First-principles data

Si0.5Ge0.5(100)-(2×1):H, one H per dimer atom, with an Cl areal density of 6.5 nm⁻² replacing H, recoil ejection of SiCl from the surface, SiCl recoiling as a unit along the outward normal, bound to the surface by 3 Si–Ge bonds, its Si initially 2.03 Å below the uppermost atom, 1.22 nm² supercell at 0 K by r2SCAN molecular dynamics (remark: not checked against measurements) => outward E_kin of SiCl after escape (estimate for 7.543 eV recoil) 0.24 eV, outward E_kin of SiCl after escape (estimate for 8.157 eV recoil) 1.07 eV